Simulation summary

With DFT-HSE06, we obtain for the (110) facet of Hf-Mn-Rh compound Hf4MnRh3 (space group P4/mmm, #123) (t_film = 11.4 Å) a work function of 4.2 eV. Calculations on the (110) facet of V-Mn-Al compound V4MnAl (space group P4/mmm, #123) (t_film = 8.4 Å) with MS-B86bl yield a work function of 4.6 eV.